Q: What does DFT-PBEsol give for the (102) SnGaScSrBaO3 surface (P4/nmm)?
A: The workfunction is 2.37 eV.

Task: estimate the DFT-r2SCAN result for the (111) GaZr2Si3 surface (Pmma).
Answer: workfunction 4.01 eV

Q: What does DFT-r2SCAN give for the (102) surface of Zr6RuO (P-1)?
A: The workfunction is 3.56 eV.

Q: What does DFT-r2SCAN give for the (10-10) Re4ZrY surface (P63mc)?
A: The workfunction is 3.45 eV.

Q: What does DFT-r2SCAN give for the (01-12) γ-Ni31Si12 surface (no spin)?
A: The workfunction is 4.81 eV.

Q: What does DFT-PBEsol give for the (10-12) MoAuN2 surface (P63/mmc)?
A: The workfunction is 5.12 eV.

Q: What does DFT-r2SCAN give for the (105) Ir2SrAs2 surface (I4/mmm)?
A: The workfunction is 3.28 eV.

Task: estimate the DFT-r2SCAN result for the (103) surface of MoSi2-type Zr2Pd (I4/mmm).
Answer: workfunction 3.88 eV

Task: estimate the DFT-r2SCAN result for the (110) surface of ScNiAl (Imma) (no spin).
Answer: workfunction 3.83 eV

Task: estimate the DFT-r2SCAN result for the (100) Sc2GeSe surface (I41/amd).
Answer: workfunction 4.07 eV

Task: estimate the DFT-r2SCAN result for the (105) surface of YbTi8O6 (C2/m).
Answer: workfunction 3.44 eV

Task: estimate the DFT-r2SCAN result for the (10-1) surface of La3Nb8O24 (C2/m).
Answer: workfunction 3.19 eV

Task: estimate the DFT-r2SCAN result for the (310) surface of MnCo (Pm-3m).
Answer: workfunction 3.97 eV

Task: estimate the DFT-r2SCAN result for the (100) Y3S4 surface (I4/mmm).
Answer: workfunction 3.00 eV

Task: estimate the DFT-r2SCAN result for the (310) surface of Nb4N5 (I4/m).
Answer: workfunction 3.33 eV

Q: What does DFT-r2SCAN give for the (110) AlNi2Si surface (Fm-3m) (no spin)?
A: The workfunction is 4.80 eV.

Task: estimate the DFT-r2SCAN result for the (001) Co4GeB surface (Pnma).
Answer: workfunction 4.50 eV

Task: estimate the DFT-r2SCAN result for the (101) surface of AgAu4 (I4/m).
Answer: workfunction 4.61 eV

Task: estimate the DFT-r2SCAN result for the (01-11) Zr2PO2 surface (P-3m1).
Answer: workfunction 3.13 eV

Q: What does DFT-r2SCAN give for the (131) surface of Mn2AlO6 (Pbcn)?
A: The workfunction is 6.89 eV.

Q: What does DFT-r2SCAN give for the (110) WTa surface (Cmmm)?
A: The workfunction is 4.44 eV.

Q: What does DFT-r2SCAN give for the (100) Hf4N5 surface (I4/m)?
A: The workfunction is 2.19 eV.

Task: estimate the DFT-r2SCAN result for the (121) FeMnZr surface (Imma).
Answer: workfunction 3.82 eV

Task: estimate the DFT-r2SCAN result for the (100) Cs3Ge13Si4 surface (Fd-3m).
Answer: workfunction 3.26 eV